With DFT (PBEsol), we obtain for TiAu2 (I4/mmm) a cell parameter a of 3.412 Å and a c lattice constant of 8.458 Å. As measured, it has a = 3.419 Å.
With DFT (PBEsol), we obtain for BeSiP2 (No. 160) a cell parameter a of 3.605 Å and a c lattice constant of 17.55 Å.
With r2SCAN meta-GGA, we obtain for MgHgTe2 (R3m) a cell parameter a of 4.622 Å and a c lattice constant of 22.44 Å.
With r2SCAN meta-GGA, we obtain for a mercury dopant on a gallium site (Hg_Ga) in Li2IrGa (No. 216) (1 in 8) a cell parameter a of 5.980 Å, a ⟨d⟩ from the doped site to its 8 NNs of 2.681 Å and a change in average atomic volume of 2.357 %.
Calculations on a gallium dopant on a zinc site (Ga_Zn) in rock-salt zinc oxide (1 in 16) with DFT (PBE) yield a cell parameter a of 4.356 Å, a ⟨d⟩ from the doped site to its 6 NNs of 2.066 Å and a change in average atomic volume of 1.222 %.
With DFT (PBE), we obtain for a chlorine dopant on a selenium site (Cl_Se) (site 2 of 4) in PtPd3Te4Se4 (No. 156) (1 in 12) a cell parameter a of 3.949 Å, a c lattice constant of 20.45 Å, a ⟨d⟩ from the doped site to its 3 NNs of 2.717 Å and a change in average atomic volume of 0.716 %.
With DFT (PBE), we obtain for an aluminum dopant on a zinc site (Al_Zn) (site 2 of 2) in ordered Mg0.25Zn0.75O (No. 121) (1 in 12) a cell parameter a of 4.623 Å, a c lattice constant of 9.213 Å, a ⟨d⟩ from the doped site to its 4 NNs of 1.815 Å and a change in average atomic volume of -0.172 %.
With r2SCAN meta-GGA, we obtain for Zr2TaC (No. 194) a cell parameter a of 3.217 Å and a c lattice constant of 15.49 Å.
With DFT (PBE), we obtain for As substituting for Te (site 1 of 2) in Cu2CdGeTe4 (C2) (under +0.75% of biaxial strain in the (110) plane, 1 in 20) a cell parameter a of 8.628 Å, a unit-cell parameter b of 12.50 Å, a c lattice constant of 6.164 Å, a ⟨d⟩ from the doped site to its 4 NNs of 2.485 Å and a change in average atomic volume of -0.837 %.
Calculations on Sn7Ge (P-43m) with DFT (PBE) yield a cell parameter a of 6.548 Å.
With PBE+D3(BJ), we obtain for P substituting for Te in Mo2S2SeTe (P3m1) (1 in 4) a cell parameter a of 3.214 Å, a ⟨d⟩ from the doped site to its 3 NNs of 2.445 Å and a change in average atomic volume of -2.430 %.
Calculations on an iodine dopant on a sulfur site (I_S) (next to 1 Hf and 2 Sn) in HfSnS4 (No. 74) (1 in 16) with DFT (PBE) yield a cell parameter a of 7.353 Å, a unit-cell parameter b of 7.590 Å, a c lattice constant of 10.76 Å, a ⟨d⟩ from the doped site to its 3 NNs of 3.049 Å and a change in average atomic volume of 3.843 %.
Calculations on a zinc dopant on a nickel site (Zn_Ni) (site 2 of 2) in CoNi3Si8 (No. 47) (1 in 6) with DFT-LDA yield a cell parameter a of 3.833 Å, a unit-cell parameter b of 5.380 Å, a c lattice constant of 7.602 Å, a ⟨d⟩ from the doped site to its 8 NNs of 2.437 Å and a change in average atomic volume of 3.749 %.
With DFT (PBEsol), we obtain for FePdPb4 (No. 97) a cell parameter a of 6.832 Å, a c lattice constant of 5.729 Å, a density of 12.31 g/cm³, a mean nearest-neighbour (NN) spacing of 2.905 Å and an average nearest-neighbor distance around Pb (CN = 15) of 3.367 Å.
Calculations on a sodium dopant on a zirconium site (Na_Zr) in ordered Hf0.5Zr0.5 (No. 187) (1 in 18) with DFT (PBE) yield a cell parameter a of 3.218 Å, a c lattice constant of 5.122 Å, a ⟨d⟩ from the doped site to its 12 NNs of 3.212 Å and a change in average atomic volume of -0.007 %.
With DFT (PBE), we obtain for a mercury dopant on an aluminum site (Hg_Al) (next to 3 As and 1 P) in ordered AlP0.5As0.5 (No. 156) (1 in 18) a cell parameter a of 3.968 Å, a c lattice constant of 6.587 Å, a ⟨d⟩ from the doped site to its 4 NNs of 2.606 Å and a change in average atomic volume of 1.063 %.
Calculations on a gallium dopant on a silicon site (Ga_Si) in sinoite (disilicon dinitride oxide) (12.5% Ga) with DFT (PBEsol) yield a cell parameter a of 9.067 Å, a unit-cell parameter b of 5.546 Å, a c lattice constant of 4.939 Å, a ⟨d⟩ from the doped site to its 4 NNs of 1.868 Å and a change in average atomic volume of 3.474 %.
Calculations on Br substituting for Te in InGa3TeSe3 (P3m1) (under -0.75% of biaxial strain in the (0001) plane (on the ordered crystal's own axes), 1 in 4) with PBE+D3(BJ) yield a cell parameter a of 3.883 Å, a c lattice constant of 16.41 Å, a ⟨d⟩ from the doped site to its 3 NNs of 2.658 Å and a change in average atomic volume of -0.588 %.
With DFT (PBE), we obtain for ordered Zr1.5Ti0.5N (No. 38) a cell parameter a of 3.241 Å, a unit-cell parameter b of 7.678 Å, a c lattice constant of 7.350 Å, a density of 6.347 g/cm³, a mean nearest-neighbour (NN) spacing of 2.190 Å and a minimum distance between any two atoms of 2.110 Å.
With r2SCAN meta-GGA, we obtain for Mg2Cd4Zn4TeS9 (R3m) (middle pair) a cell parameter a of 8.062 Å, a c lattice constant of 49.73 Å and a d_min(Te–Te) of 5.628 Å.
Calculations on an aluminum dopant on a silicon site (Al_Si) (site 3 of 5) in ordered Si2.5Ge1.5C (No. 8) (1 in 15) with DFT (PBE) yield a cell parameter a of 6.211 Å, a unit-cell parameter b of 3.585 Å, a c lattice constant of 15.34 Å, a ⟨d⟩ from the doped site to its 4 NNs of 2.377 Å and a change in average atomic volume of 0.257 %.
With DFT (PBEsol), we obtain for a vanadium dopant on a tungsten site in HfWO4 (No. 65) (1 in 4) a cell parameter a of 6.707 Å, a unit-cell parameter b of 6.829 Å, a c lattice constant of 3.057 Å, a ⟨d⟩ from the doped site to its 6 NNs of 2.012 Å and a change in average atomic volume of -1.347 %.
With DFT (PBEsol), we obtain for Ti3Co3GeSi2 (No. 189) a cell parameter a of 5.976 Å, a c lattice constant of 3.734 Å, a density of 6.458 g/cm³, a mean nearest-neighbour (NN) spacing of 2.394 Å and an average nearest-neighbor distance around Co (CN = 12) of 2.630 Å.
Calculations on a magnesium dopant on a lithium site (Mg_Li) in ordered Na0.5Li0.5Ta0.5Nb0.5O3 (No. 146) (1 in 4) with DFT (PBEsol) yield a cell parameter a of 5.340 Å, a c lattice constant of 13.77 Å, a ⟨d⟩ from the doped site to its 6 NNs of 2.159 Å and a change in average atomic volume of -0.117 %.